Calculated properties

At the ωB97M-V/SMD//B3LYP-D4 with no outer waters level, the [CoF₄(OH)(H₂O)]²⁻ anion in water (octahedral, S = 0) shows a lowest Wiberg bond order from Co to F of 0.34, a highest Wiberg bond order from Co to F of 0.35, a Wiberg bond order from Co to hydroxide of 0.54 and a Wiberg bond order from Co to water of 0.21.